β-Ga2O3 (C2/m), Tc on Ga's site, on the Ga site with 6 O neighbours at a mean 2.00 Å, net spin 1 μB at charge +3 and 2 μB at charge +2, in a metastable form at charge +3 by r2SCAN meta-GGA (remark: one charge would lose its carrier to a band; from an extrapolated curve; such barriers missed their lab check, and real ones can be far lower) => classical capture barrier from the configuration-coordinate curves (electron capture at charge +3) 2.05 eV, Marcus capture barrier (electron capture at charge +3) 2.26 eV
the reaction Ti(CH2)(CH3)Cp2* → Ti(CH3)Cp2* + CH2* on Si-terminated C54-TiSi2(111) by optB88-vdW//rev-vdW-DF2 (remark: the same calculation in rev-vdW-DF2 missed its lab check) => activation barrier from the adsorbed reactant 0.66 eV
amorphous In-Ga-Zn oxide (In:Ga:Zn = 2:2:1), O atom (bonded to 4 In at 2.05 to 2.33 Å), defect-free, quenched sample 6 by r2SCAN with semicore states (remark: such values missed their lab check; a learned potential made the glass) => quadrupole coupling C_Q of ¹⁷O 2.22 MHz
Mo5/Co(0001) by RPBE (remark: the same calculation in r2SCAN+rVV10 missed its lab check; reactions weren't searched for, so a lower one may exist) => energy of a form that breaks surface bonds, relative to the lowest intact form -0.28 eV
amorphous InGaZnO4 (cooled at 270 K/ps), In atom (neighbours O at 2.07, 2.12, 2.16 and 2.28 Å; H at 1.92 Å; nearest metal Ga at 3.11 Å; 1.92 Å from the defect) at an O vacancy holding one H (charge +1; as H on metal; the missing O was bonded to 2 In and 2 Zn; nearest metals In at 1.9 Å, In at 2.4 Å, Zn at 2.8 Å, Zn at 2.8 Å and Zn at 3.0 Å) by HSE06 ΔSCF on r2SCAN geometries (remark: not checked against measurements; a learned potential made the glass; without the cell's charged background, about 0.2 eV higher per unit of positive charge) => core-level In 3d binding-energy shift (relative to its element's mean in the defect-free film) 0.42 eV
regular indium-oxygen bond near the interface of amorphous HfO₂ on amorphous InGaZn₄O₇, 0.7 Å into the amorphous InGaZn4O7 from interface 2, total charge 0, reaction: among the atoms of In-O + HF, a step that breaks Ga-F, Zn-O, Zn-O, Zn-O, O-Hf, Hf-O, Hf-O and O-H and forms Zn-F, Zn-O, Zn-O, O-Hf, O-Hf, Hf-O, Hf-O and O-H by r2SCAN+rVV10 (remark: one path at one site in one model; a more direct path may be much lower; an end point may not be fully relaxed; may include a change elsewhere in the stack; more than one step, with one saddle converged; not checked against measurements) => energy of the transition state relative to the neutral site alone and HF in the gas -0.12 eV
Ge3≡Ge• dangling bond near the GeO₂/Ge(001) interface, 0.8 Å into the Ge from interface 1 by HSE06 hybrid DFT (remark: one site in one model) => net spin moment (charge state +1) 0.00 μB, length of the Ge atom's shortest bond, to Ge (charge state +1) 2.387 Å, intrinsic atomic orbital (IAO) charge of the Ge atom (charge state +1) 0.23 e
Si(100)-(2×1), with one NH2 and one H on each dimer, and every NH2 on the same side of the row, band of the N-H stretch of NH bonded to Hf and Si (one mode per cell) at the reacting site after the step N-H* + HfCl4 → N-HfCl3* + HCl, 1.2 nm² cell by rev-vdW-DF2 (remark: the product may have lower forms) => harmonic wavenumber 3314 cm-1
Au₂TiAl (Fm3̄m), r2SCAN structure by HSE06 hybrid DFT (remark: the lattice has imaginary phonons at 295 K in one or more functionals) => ballistic conductance per area (across the (001) plane) 0.527 ×10¹⁵ S/m², ballistic conductance per area (across the (110) plane) 0.547 ×10¹⁵ S/m², ballistic conductance per area (across the (111) plane) 0.589 ×10¹⁵ S/m²
P42/nmc-phase ZrO₂ whose cation sites are 3.12% Ca and whose O sites are 1.56% vacant, the vacancies compensating the dopant, clamped to the polar phase's (111) plane at +2% biaxial strain, in its own lowest orientation, one quasi-random Zr31CaO63 cell by r2SCAN meta-GGA (remark: the same calculation in r2SCAN+rVV10 missed its lab check; the tetragonal cell is distorted, and is tetragonal only on average) => energy relative to the polar Pca21 film 11.5 meV per formula unit
gas-phase reaction Ir(hfac)(cod) → Ir(hfac) + cod, cod: 1,5-cyclooctadiene, hfac: hexafluoroacetylacetonato by PBE0-D3(BJ) => shortest Ir-C distance to the leaving ligand in the reactant 2.086 Å, longest Ir-C distance to the leaving ligand in the reactant 2.098 Å, total Wiberg-Mayer bond order to the leaving ligand 2.35, Bader charge on the leaving ligand in the reactant -0.06 e, electronic dissociation energy to unrelaxed fragments 680 kJ/mol
Ce-substituted Pbca ZrO₂ (antipolar orthorhombic), Ce/(all cations) = 6.25%, clamped to the polar phase's (111) plane at +2% biaxial strain, in its own lowest orientation, one quasi-random Zr30Ce2O64 cell by r2SCAN+rVV10 (remark: not checked against measurements) => energy relative to the polar Pca21 film -2.8 meV per formula unit
gas-phase reaction LaHCl2 → LaCl2 + H by PBE0-D3(BJ) (remark: not checked against measurements) => bond dissociation enthalpy at 298 K 277.7 kJ/mol, reaction entropy at 298 K and 1 bar 99 J/(mol K)
ZrN (zirconium(III) nitride) (Fm3̄m), tungsten diffusion by exchange with a vacancy, on Zr's site, paired with a vacancy of Zr by RPBE on r2SCAN geometries (remark: the same calculation in r2SCAN missed its lab check) => activation energy of diffusion at a fixed vacancy concentration 3.44 eV
Si-C cleavage by F⁻(aq) in Si(CH₂SiH₃)F₂-CH₂SiH₃ (cluster model for SiC or SiCO), 3 further explicit waters, etchant at 1 mol/L, associative path by ωB97M-V/SMD//B3LYP-D4 (remark: this method missed its lab check) => electronic energy of the reactant complex relative to the separated reactants -24.7 kJ/mol, electronic energy of the first transition state relative to the separated reactants (Si-F forms) -29.7 kJ/mol, electronic energy of the intermediate relative to the separated reactants (adduct) -57.5 kJ/mol, electronic energy of the second transition state relative to the separated reactants (Si-O forms, Si-C breaks and H transfer) 87.5 kJ/mol, electronic energy of the product complex relative to the separated reactants -148.2 kJ/mol
free-standing Hf₀.₅Zr₀.₅O₂ slab (parent phase: monoclinic P21/c, orientation: (1̄11), cation layers: 5), Hf and Zr in alternate planes, with 5 H2O taken up on each face per 44 Å² cell by r2SCAN on r2SCAN+rVV10 geometries (remark: the same calculation in r2SCAN+rVV10 missed its lab check) => surface energy (mean of both faces, relative to the crystal and free H2O at 0 K) -0.68 J/m², energy change from the bare film (per H2O taken up, negative if favorable) -1.027 eV